Simulation summary

According to PBEsol on HSE06 geometries, the complex formed by S incorporated on the O sublattice and Hf incorporated on the Si sublattice in quartz (SiO2) [#154] (charge +1, spin 1/2, about C1 symmetry, nucleus: O with 1 Si at 1.61 Å and 1 Hf at 1.89 Å, 2.9 Å from the atom with the most spin) has an isotropic ¹⁷O hyperfine coupling a of -2.82 MHz, an axial ¹⁷O hyperfine coupling b (A∥ = a + 2b) of -3.60 MHz, a quadrupole coupling eQVzz/h of ¹⁷O of -2.61 MHz and a net spin on the atom (in its Voronoi cell) of 0.023 electrons.

At the r²SCAN on HSE06 geometries level, the complex formed by H at an interstitial site and Ti incorporated on the Hf sublattice in HfSiO4 [#141] (charge 0, spin 1/2, about C1 symmetry, nucleus: O with 1 Si at 1.62 Å, 1 Ti at 2.14 Å and 1 Hf at 2.23 Å, 2.14 Å from the atom with the most spin) (remark: in a test radical the isotropic part was over 25% off the all-electron value) shows an isotropic ¹⁷O hyperfine coupling a of 1.44 MHz and an axial ¹⁷O hyperfine coupling b (A∥ = a + 2b) of -1.73 MHz.

At the PBEsol on HSE06 geometries level, Au incorporated on the Al sublattice in α-Al2O3 [#167] (charge +1, spin 1/2, about C1 symmetry, nucleus: O with 3 Al at 1.91 to 2.08 Å and 1 Au at 2.01 Å, 2.01 Å from the atom with the most spin) shows an isotropic ¹⁷O hyperfine coupling a of -15.4 MHz, an axial ¹⁷O hyperfine coupling b (A∥ = a + 2b) of -6.31 MHz, a quadrupole coupling eQVzz/h of ¹⁷O of -6.50 MHz and a net spin on the atom (in its Voronoi cell) of 0.034 electrons.

According to r²SCAN on HSE06 geometries, Pd on Hf's site in monoclinic HfO2 [P21/c] (charge -3, spin 1/2, about C1 symmetry, nucleus: O with 2 Hf at 1.94 to 2.05 Å and 1 Pd at 2.09 Å, 2.09 Å from the atom with the most spin) (remark: in a test radical the isotropic part was over 25% off the all-electron value) has an isotropic ¹⁷O hyperfine coupling a of -47.7 MHz and an axial ¹⁷O hyperfine coupling b (A∥ = a + 2b) of -7.45 MHz.

At the HSE06 level, the complex formed by a vacant La site and Si incorporated on the La sublattice in hexagonal La2O3 (charge -1, spin 1/2, about C1 symmetry, nucleus: O with 1 O at 2.40 Å and 4 La at 2.48 to 3.04 Å, with the most spin) (remark: this charge is never the stable one) shows an isotropic ¹⁷O hyperfine coupling a of -42.4 MHz, an axial ¹⁷O hyperfine coupling b (A∥ = a + 2b) of -112 MHz, a quadrupole coupling eQVzz/h of ¹⁷O of -13.1 MHz, a field-gradient asymmetry η of 0.06, a net spin on the atom (in its Voronoi cell) of 0.756 electrons and a net s spin on the atom (in its PAW sphere) of 0.011 electrons.

According to PBEsol on HSE06 geometries, the complex formed by F incorporated on the O sublattice and Al incorporated on the Ge sublattice in quartz-type GeO2 (charge +1, spin 1/2, about C1 symmetry, nucleus: O with 1 Al at 1.82 Å and 1 Ge at 1.84 Å, with the most spin) (remark: HSE06, which gave the structure, may spread the hole too far) has an isotropic ¹⁷O hyperfine coupling a of -19.4 MHz, an axial ¹⁷O hyperfine coupling b (A∥ = a + 2b) of -76.8 MHz, a quadrupole coupling eQVzz/h of ¹⁷O of -5.93 MHz and a net spin on the atom (in its Voronoi cell) of 0.520 electrons.

At the r²SCAN on HSE06 geometries level, Co incorporated on the Hf sublattice in HfZrO4 [#7] (polar orthorhombic phase, Hf and Zr in alternate (001) planes, charge -3, spin 1, about C1 symmetry, nucleus: O with 1 Hf at 2.08 Å, 2 Zr at 2.11 to 2.17 Å and 1 Co at 2.35 Å, 2.35 Å from the atom with the most spin) (remark: in a test radical the isotropic part was over 25% off the all-electron value) shows an isotropic ¹⁷O hyperfine coupling a of -12.4 MHz and an axial ¹⁷O hyperfine coupling b (A∥ = a + 2b) of -2.29 MHz.

According to HSE06, the complex formed by Zn incorporated on the Ga sublattice and Fe incorporated on the Ga sublattice in β-Ga2O3 (charge -1, spin 5/2, on the Ga site with 4 O at a mean 1.84 Å and the Ga site with 6 O at a mean 2.00 Å, about C1 symmetry, nucleus: O with 2 Ga at 1.84 to 1.94 Å and 1 Fe at 1.97 Å, 1.97 Å from the atom with the most spin) has an isotropic ¹⁷O hyperfine coupling a of -12.9 MHz, an axial ¹⁷O hyperfine coupling b (A∥ = a + 2b) of -2.51 MHz, a quadrupole coupling eQVzz/h of ¹⁷O of 4.35 MHz, a field-gradient asymmetry η of 0.68, a net spin on the atom (in its Voronoi cell) of 0.129 electrons and a net s spin on the atom (in its PAW sphere) of 0.008 electrons.